First-principles data

Cu$_6$As$_4$S$_9$ (P2$_1$), temperature: 300, mass of: Cu, mass: 200.0
functional: Boltzmann equation in r²SCAN+rVV10, with Cu's mass set to 200
share of the lattice thermal conductivity that is tunnelling between modes at 300 K by the Boltzmann equation in r2SCAN, with one element's mass changed: 10.26 %
share of the heat-carrying phonons' scattering that is by four-phonon collisions at 300 K by the Boltzmann equation in r2SCAN, with one element's mass changed: 8.0 %
free path beyond which half of the heat is carried at 300 K by the Boltzmann equation in r2SCAN, with one element's mass changed: 88.7 nm
lattice thermal conductivity along a at 300 K by the Boltzmann equation in r2SCAN, with one element's mass changed: 1.78 W/(m K)
lattice thermal conductivity along b at 300 K by the Boltzmann equation in r2SCAN, with one element's mass changed: 1.83 W/(m K)
lattice thermal conductivity along c at 300 K by the Boltzmann equation in r2SCAN, with one element's mass changed: 1.59 W/(m K)

LaIr4Ge3P9 (R3), temperature: 300, mass of: La, mass: 300.0
functional: Boltzmann equation in r²SCAN, with La's mass set to 300
share of the lattice thermal conductivity that is tunnelling between modes at 300 K by the Boltzmann equation in r2SCAN, with one element's mass changed: 0.89 %
share of the heat-carrying phonons' scattering that is by four-phonon collisions at 300 K by the Boltzmann equation in r2SCAN, with one element's mass changed: 2.5 %
free path beyond which half of the heat is carried at 300 K by the Boltzmann equation in r2SCAN, with one element's mass changed: 85.4 nm
lattice thermal conductivity along a at 300 K by the Boltzmann equation in r2SCAN, with one element's mass changed: 12.01 W/(m K)
lattice thermal conductivity along b at 300 K by the Boltzmann equation in r2SCAN, with one element's mass changed: 12.01 W/(m K)
lattice thermal conductivity along c at 300 K by the Boltzmann equation in r2SCAN, with one element's mass changed: 12.76 W/(m K)

CuAu-ordered AlGaN$_2$ (P-4m2), temperature: 300, grain: 20, mass of: Ga, mass: 27.0
functional: Boltzmann equation in r²SCAN, with Ga's mass set to 27
share of the lattice thermal conductivity that is tunnelling between modes at 300 K by the Boltzmann equation in r2SCAN, with one element's mass changed: 0.00 %
share of the heat-carrying phonons' scattering that is by four-phonon collisions at 300 K by the Boltzmann equation in r2SCAN, with one element's mass changed: 2.0 %
free path beyond which half of the heat is carried at 300 K by the Boltzmann equation in r2SCAN, with one element's mass changed: 182.6 nm
lattice thermal conductivity along a at 300 K by the Boltzmann equation in r2SCAN, with one element's mass changed: 239.86 W/(m K)
lattice thermal conductivity along b at 300 K by the Boltzmann equation in r2SCAN, with one element's mass changed: 239.86 W/(m K)
lattice thermal conductivity along c at 300 K by the Boltzmann equation in r2SCAN, with one element's mass changed: 230.19 W/(m K)

MgSb2 (I4122), temperature: 300, mass of: Mg, mass: 112.4
functional: Boltzmann equation in r²SCAN+rVV10, with Mg's mass set to 112.4
share of the lattice thermal conductivity that is tunnelling between modes at 300 K by the Boltzmann equation in r2SCAN, with one element's mass changed: 3.14 %
share of the heat-carrying phonons' scattering that is by four-phonon collisions at 300 K by the Boltzmann equation in r2SCAN, with one element's mass changed: 9.4 %
free path beyond which half of the heat is carried at 300 K by the Boltzmann equation in r2SCAN, with one element's mass changed: 46.7 nm
lattice thermal conductivity along a at 300 K by the Boltzmann equation in r2SCAN, with one element's mass changed: 1.79 W/(m K)
lattice thermal conductivity along b at 300 K by the Boltzmann equation in r2SCAN, with one element's mass changed: 1.79 W/(m K)
lattice thermal conductivity along c at 300 K by the Boltzmann equation in r2SCAN, with one element's mass changed: 2.74 W/(m K)